| formula | symmetry | functional | remark | hole mass (harmonic mean over directions) [m_e] |
|---|---|---|---|---|
| CaMg2WO6 | P21/c, monoclinic | GGA-PBEsol | doubtful | 2.466 |